Formula; Case; Method; Remark; Reaction enthalpy at 298 K [eV]
reaction Ru(C6H6)(chd)(g) + 1/3 O3(g) → Ru(s) + 2 C6H6(g) + H2O(g); chd: 1,3-cyclohexadiene; CCSD(T) with measured sublimation enthalpies; -; -3.86
reaction Rh(acac)3(g) + Al(CH3)3(g) → RhAl(s) + 6 C2H4(g) + 6 CO(g) + 3 H2(g); acac: acetylacetonate; ωB97M(2) with measured sublimation enthalpies and rev-vdW-DF2's formation energy of the solid; the same calculation in ωB97M-V missed its lab check; 6.56
the reaction TiBr4(g) + 7/2 [AlCl3]2(g) + 13/2 H2(g) → Al3Ti(s) + 4 AlBrCl2(g) + 13 HCl(g); -; ωB97M(2) with measured sublimation enthalpies and rev-vdW-DF2's formation energy of the solid; the same calculation in ωB97M-V missed its lab check; 16.66
solid molybdenum formation via MoCl5(g) + 5/2 HCHO(g) → Mo(s) + 5/2 CO(g) + 5 HCl(g); -; ωB97M(2) with measured sublimation enthalpies; the same calculation in ωB97M-V missed its lab check; -0.66
reaction Ir(CH2CHCHCH2)Cp(g) + 5/8 CH3OH(g) → Ir(s) + 9/4 CH2CHCHCH2(g) + 5/8 CO(g); -; ωB97M-V with measured sublimation enthalpies; this method missed its lab check; 0.47
reaction 1/2 [CoCl2]2(g) + 2 AlI3(g) → Co(s) + 2 AlClI2(g) + I2(g); -; ωB97M(2) with measured sublimation enthalpies; the same calculation in ωB97M-V missed its lab check; -0.10
reaction RhCp(CO)2(g) + 5/2 N2O(g) → Rh(s) + 3/4 CpH(g) + CO2(g) + 9/4 CO(g) + 5/2 N2(g) + 1/4 H2O(g); -; ωB97M(2) with measured sublimation enthalpies; the same calculation in ωB97M-V missed its lab check; -6.44
reaction 3 Mo(PF3)6(g) + 2 SiHCl3(g) → Mo3Si(s) + SiCl4(g) + 18 PF3(g) + 2 HCl(g); -; ωB97M(2) with measured sublimation enthalpies and rev-vdW-DF2's formation energy of the solid; the same calculation in ωB97M-V missed its lab check; 9.24
reaction 1/2 Co2(CO)8(g) + 2 SiH3CH3(g) → CoSi2(s) + 4 CO(g) + 2 H2(g) + 2 CH4(g); -; ωB97M-V with measured sublimation enthalpies and rev-vdW-DF2's formation energy of the solid; this method missed its lab check; -1.73
reaction Sc(Me-amd)3(g) + 3 Al(CH3CH(CH2)CH3)3(g) → Al3Sc(s) + 9/2 CH3CH(CH3)CH3(g) + 9/2 CH3C(CH2)CH3(g) + 3 CH3CHNCH3(g) + 3 HCN(g) + 3/2 H2(g); Me-amd: N,N'-dimethylacetamidinate; ωB97M(2) with measured sublimation enthalpies and rev-vdW-DF2's formation energy of the solid; the same calculation in ωB97M-V missed its lab check; 7.36
the reaction Ni(CH2CHCH2)2(g) + Si2H6(g) → NiSi2(s) + 2 CH3CHCH2(g) + 2 H2(g); -; CCSD(T) with measured sublimation enthalpies and rev-vdW-DF2's formation energy of the solid; -; -3.18
reaction 6 Al(CH3CH(CH2)CH3)3(g) + Ru(dmbd)(CO)3(g) → RuAl6(s) + dmbd(g) + 9 CH3CH(CH3)CH3(g) + 9 CH3C(CH2)CH3(g) + 3 CO(g); dmbd: 2,3-dimethylbutadiene; ωB97M(2) with measured sublimation enthalpies and rev-vdW-DF2's formation energy of the solid; the same calculation in ωB97M-V missed its lab check; 0.81